Calculated properties

second intermediate in the aqueous cleavage of the Si-Si bond of SiH(SiH3)F-SiH3 (a cluster model of silicon) by water (helped by H3PO4), 3 further explicit waters, etchant at 1 mol/L, associative path; at this point: with the bond broken and a new group on the center by ωB97M-V/SMD//B3LYP-D4 -> q$_{IAO}$(central Si) 1.26 e, IAO atomic charge on the departing Si atom -0.16 e, Wiberg bond index of the newly formed Si–O bond 0.78
second intermediate in the aqueous cleavage of the Si-Si bond of SiHF2-SiH3 (a cluster model of silicon) by F⁻ with NH4⁺, 3 further explicit waters, etchant at 1 mol/L, its parts already together, associative path; at this point: with the bond broken and a new group on the center by ωB97M-V/SMD//B3LYP-D4 -> q$_{IAO}$(central Si) 1.79 e, IAO atomic charge on the departing Si atom -0.25 e, Wiberg bond index of the newly formed Si–O bond 0.57
third intermediate in the aqueous cleavage of the Si-Si bond of SiHF-Si on an edge of a ten-atom cage cut from silicon and capped with H, as on a (100) face (a cluster model of silicon) by NH2O⁻, 3 further explicit waters, etchant at 1 mol/L, associative path; at this point: with the bond broken and a new group on the center by ωB97M-V/SMD//B3LYP-D4 -> q$_{IAO}$(central Si) 1.31 e, IAO atomic charge on the departing Si atom -0.42 e
third intermediate in the aqueous cleavage of the Si-Si bond of Si(NH2)3-SiH3 (a cluster model of silicon-rich nitride) by HF2⁻, 3 further explicit waters, etchant at 1 mol/L, associative path; at this point: with the bond broken and a new group on the center by ωB97M-V/SMD//B3LYP-D4 -> q$_{IAO}$(central Si) 1.86 e, IAO atomic charge on the departing Si atom -0.32 e
the intermediate in the aqueous cleavage of the Si-Ge bond of Si(GeH3)2(OH)-GeH3 (a cluster model of SiGe) by acid hydrolysis with H3O⁺, 3 further explicit waters, etchant at 1 mol/L, direct path with no adduct; at this point: with the bond broken and a new group on the center by ωB97M-V/SMD//B3LYP-D4 -> q$_{IAO}$(central Si) 1.07 e, IAO atomic charge on the departing Ge atom -0.33 e
the fourth transition state in the aqueous cleavage of the Si-Si bond of SiF3-Si(GeH3)3 (a cluster model of SiGe) by OH⁻, 3 further explicit waters, etchant at 1 mol/L, associative path; at this point: H transfer by ωB97M-V/SMD//B3LYP-D4 -> q$_{IAO}$(central Si) 2.02 e, IAO atomic charge on the departing Si atom -0.24 e